A Ga_P center in InP (charge -1, spin 1/2, about C1 symmetry, nucleus: P with 4 In at 2.55 to 2.62 Å, 4.09 Å from the atom with the most spin) was studied in HSE06 (remark: the isotropic part lacks core polarization), where its ³¹P HFC Axx (principal value of smallest magnitude) equals 60.4 MHz, its intermediate-magnitude principal value of the ³¹P hyperfine tensor equals 61.6 MHz and its ³¹P A-tensor principal component of greatest magnitude equals 113 MHz.